crystal  symmetry  system  theory  formation enthalpy [eV]
MgMoPd6  P4/mmm  neutral Pd vacancy (next to 2 Mg, 2 Mo and 8 Pd), 32-atom cell, from the pure elements  DFT (PBEsol)  2.06
ScCo2NiC  P4/mmm  neutral C-on-Ni antisite, 30-atom cell, from the pure elements  DFT (r2SCAN)  1.32